compound, symmetry, system, theory, result, measured
magnesium pyrovanadate (Mg2V2O7), No. 12, biaxially strained by -1.5% in the (100) plane, r2SCAN, lattice parameter a 6.489 Å; b lattice parameter 8.481 Å; lattice parameter c 4.866 Å; crystallographic density D_x 3.331 g/cm3; mean nearest-neighbour distance 1.767 Å; shortest bond length from Mg to its first coordination sphere 2.050 Å, "unstrained Mg2V2O7 (triclinic, P-1): density = 3.1 g/cm³ (observed density)"
TiAu5, Cmmm, -, r2SCAN, lattice parameter a 4.217 Å; b lattice parameter 12.41 Å; lattice parameter c 3.970 Å; crystallographic density D_x 16.51 g/cm3; mean nearest-neighbour distance 2.826 Å; shortest bond length from Ti to its first coordination sphere 2.821 Å, -
wolframite-type indium vanadate, No. 13, -, r2SCAN, lattice parameter a 4.738 Å; b lattice parameter 5.631 Å; lattice parameter c 4.942 Å; crystallographic density D_x 5.792 g/cm3; mean nearest-neighbour distance 1.832 Å; cell angle beta (conventional cell) 92.15 °, InVO4 (phase not stated): density = 4.61 g/cm³ (crystalline phase)
BaCd3S4, No. 123, P = 2 GPa, HSE06, lattice parameter a 4.113 Å; lattice parameter c 10.95 Å; crystallographic density D_x 5.405 g/cm3; mean nearest-neighbour distance 2.638 Å; average distance from the Cd site to its 6 nearest neighbors 2.826 Å, -
K2Na2Te4Ti, No. 21, biaxially strained by -1% in the (100) plane, HSE06, lattice parameter a 7.065 Å; b lattice parameter 14.57 Å; lattice parameter c 7.223 Å; crystallographic density D_x 3.048 g/cm3; mean nearest-neighbour distance 2.934 Å; shortest bond length from Na to its first coordination sphere 3.025 Å, -
L12 CrNi3, -, -, r2SCAN, lattice parameter a 3.528 Å; crystallographic density D_x 8.626 g/cm3; mean nearest-neighbour distance 2.495 Å; shortest bond length from Cr to its first coordination sphere 2.495 Å; d_max from Cr to its first coordination shell 2.495 Å, -
ClF2K3, No. 71, -, r2SCAN, lattice parameter a 4.081 Å; b lattice parameter 5.204 Å; lattice parameter c 13.44 Å; crystallographic density D_x 2.219 g/cm3; mean nearest-neighbour distance 2.681 Å; mean nearest-neighbour (NN) distance of chlorine for a coordination number of 8 3.306 Å, -
Ag2BeSe4Ti, No. 82, P = 1 GPa, r2SCAN, lattice parameter a 5.828 Å; lattice parameter c 10.81 Å; crystallographic density D_x 5.324 g/cm3; mean nearest-neighbour distance 2.350 Å; shortest bond length from Se to its first coordination sphere 2.224 Å; d_max from Se to its first coordination shell 2.650 Å, -
BaBiO2I, I4mm, -, r2SCAN, lattice parameter a 4.136 Å; lattice parameter c 14.47 Å; crystallographic density D_x 6.777 g/cm3; mean nearest-neighbour distance 2.611 Å; shortest bond length from Bi to its first coordination sphere 2.267 Å; d_max from Bi to its first coordination shell 2.267 Å, -
ordered SnS1.5Te0.5, No. 156, -, rVV10, lattice parameter a 3.823 Å; lattice parameter c 12.32 Å; crystallographic density D_x 4.910 g/cm3; mean nearest-neighbour distance 2.709 Å, -
GeW, No. 198, -1.5% strain applied along the [111] axis, PBEsol, lattice parameter a 4.941 Å; crystallographic density D_x 14.13 g/cm3; mean nearest-neighbour distance 2.484 Å; shortest bond length from Ge to its first coordination sphere 2.465 Å; d_max from Ge to its first coordination shell 3.079 Å; mean strain normal to the load axis 0.412 %, -
ordered Nb0.5Ta0.5SiC2, No. 156, -0.8% strain applied along the [11-20] axis, r2SCAN, lattice parameter a 3.217 Å; lattice parameter c 10.99 Å; crystallographic density D_x 6.402 g/cm3; mean nearest-neighbour distance 1.956 Å; shortest bond length from Nb to its first coordination sphere 2.040 Å; d_max from Nb to its first coordination shell 2.210 Å, -